Simulation summary

Task: estimate the ωB97X-V result for the reactant complex of the gas-phase ligand exchange WO(CH3)Cl3 + Al(CH3)3 → WO(CH3)2Cl2 + Al(CH3)2Cl (singlet).
Answer: d(Al–Cl) for the bond formed by the reaction 4.31 Å and bond order (Mayer) of the Al–Cl bond formed on going from reactants to products 0.00